Computed values

Within DFT-r2SCAN, WAl12 (P3, trigonal) is found to have a V/N of 15.7 Å^3/atom.

KDySe2 (R-3m, rhombohedral) was studied in r2SCAN+rVV10, where its V/N equals 28.4 Å^3/atom.

LaBe3CoAlO7 (P31c, trigonal) was studied in r2SCAN+U, where its V/N equals 9.6 Å^3/atom.

Within r2SCAN+rVV10, SiBAsO6 (P1, triclinic) is found to have a V/N of 10.8 Å^3/atom.